DFT results

compound; symmetry; theory; result
TaAlPtO6; P42nm; r2SCAN; "dNN(Al–O) 1.89 angstrom; dNN(Ta–O) 1.96 angstrom; dNN(Pt–O) 2.00 angstrom"
Au3Nb4Ta2C3; C2/c; r2SCAN; "dNN(Ta–C) 2.16 angstrom; dNN(Nb–C) 2.18 angstrom; dNN(Ta–Au) 2.89 angstrom"
Ca2Cu4GeSi3; P-4m2; r2SCAN; "dNN(Cu–Si) 2.36 angstrom; dNN(Cu–Ge) 2.45 angstrom; dNN(Ca–Si) 3.09 angstrom"
YCu10Zn2; Fmmm; r2SCAN; "shortest Cu–Cu bond length 2.41 angstrom; shortest Zn–Zn bond length 2.41 angstrom; dNN(Y–Cu) 3.01 angstrom"
Ag2CaGeSi; I4mm; r2SCAN; "dNN(Ge–Si) 2.33 angstrom; dNN(Ag–Si) 2.58 angstrom; dNN(Ca–Ge) 3.24 angstrom"
In2Pd3Y; P-3m1; r2SCAN; "dNN(Pd–In) 2.71 angstrom; dNN(Y–Pd) 2.91 angstrom"
In4Au3Ba2Sb; P-4m2; r2SCAN; "dNN(Au–In) 2.73 angstrom; dNN(In–Sb) 2.92 angstrom; dNN(Ba–In) 3.68 angstrom"
Cd2Fr2Te3; C2/m; r2SCAN+rVV10; "dNN(Cd–Te) 2.77 angstrom; dNN(Fr–Te) 3.74 angstrom"
Cr2Rh3Cu; P4/mmm; r2SCAN; "dNN(Cr–Rh) 2.61 angstrom; dNN(Rh–Cu) 2.63 angstrom"
Zn2Co6CN; P4/mmm; r2SCAN; "dNN(Co–C) 1.86 angstrom; dNN(Co–N) 1.86 angstrom; dNN(Co–Zn) 2.62 angstrom"
Rh6La2Sb; C2/m; r2SCAN; "shortest Rh–Rh bond length 2.62 angstrom; dNN(Rh–Sb) 2.63 angstrom; dNN(La–Rh) 2.91 angstrom"
Mn4ZnC2As; P-6m2; r2SCAN; "dNN(Mn–C) 1.95 angstrom; dNN(Mn–As) 2.48 angstrom; dNN(Mn–Zn) 2.68 angstrom"